First-principles data

Pt3Cd (Pm-3m), Pb substituting for Cd, 1 in 8 by LDA => mean density of states in a window of roughly ±0.4 eV centred on EF 0.816 states/eV per atom
ScCoSn (Fmmm), Ni dopant on a Co site, 12.5% Ni substitution by revPBE => mean density of states in a window of roughly ±0.4 eV centred on EF 0.957 states/eV per atom, spin polarization near EF 10.72 %, net spin magnetic moment per cell 1.483 Bohr magnetons, highest spin moment of any atom 0.172 Bohr magnetons
fcc copper by revPBE => mean density of states in a window of roughly ±0.4 eV centred on EF 0.319 states/eV per atom, G_Hill 43.35 GPa, Hill-averaged Young's modulus 116.8 GPa, stiffness matrix element C11 151.2 GPa, stiffness matrix element C12 116.0 GPa, stiffness matrix element C44 78.06 GPa [experimental value: shear modulus 44 GPa (fcc), Young's modulus 129.8 GPa (fcc), C11 166.1 GPa (single crystal), C12 121 GPa (single crystal, 300 K), C44 75.5 GPa (fcc, single crystal, 298 K)]
PtTe (R-3m), neutral vacancy on the Te sublattice, 28-atom supercell by r2SCAN+rVV10 => mean density of states in a window of roughly ±0.4 eV centred on EF 0.460 states/eV per atom
MgCu2-type ZrV₂ by r2SCAN => mean density of states in a window of roughly ±0.4 eV centred on EF 1.803 states/eV per atom
Cu₄SbAs (P4mm), Ga dopant on an As site, 1/4 substitution by PBE => mean density of states in a window of roughly ±0.4 eV centred on EF 0.329 states/eV per atom
AgCuAu₃Sn₃ (Pm), Cd dopant on an Au site (site 3 of 3), 8.33% Cd substitution by PBE => mean density of states in a window of roughly ±0.4 eV centred on EF 0.409 states/eV per atom
MgGa3 (P63/mmc), neutral H interstitial, 24-atom cell by LDA (remark: doubtful) => mean density of states in a window of roughly ±0.4 eV centred on EF 0.400 states/eV per atom
B11 TiAu (P4/nmm), neutral interstitial B, 32-atom supercell by PBE => mean density of states in a window of roughly ±0.4 eV centred on EF 0.614 states/eV per atom
Hf₄InAlC₂ (P-6m2), Cd dopant on an In site, 1/4 substitution by PBE => mean density of states in a window of roughly ±0.4 eV centred on EF 0.339 states/eV per atom
dinickel boride (I4/mcm), neutral interstitial N, 24-atom supercell by r2SCAN => mean density of states in a window of roughly ±0.4 eV centred on EF 0.508 states/eV per atom
TaWC (P3m1) by PBEsol => mean density of states in a window of roughly ±0.4 eV centred on EF 0.344 states/eV per atom
SnGe₁₀Si (Pm) by PBEsol+D3(BJ) => mean density of states in a window of roughly ±0.4 eV centred on EF 0.058 states/eV per atom
Ga2NAs (R3m) by PBEsol => mean density of states in a window of roughly ±0.4 eV centred on EF 0.198 states/eV per atom
HfNbS₄ (P-3m1), neutral interstitial Li, 24-atom supercell by rVV10 => mean density of states in a window of roughly ±0.4 eV centred on EF 0.388 states/eV per atom
Ca2Cu6P5 (I4/mmm), Te substituting for P (site 1 of 3), 20% Te by PBEsol+D3(BJ) => mean density of states in a window of roughly ±0.4 eV centred on EF 0.299 states/eV per atom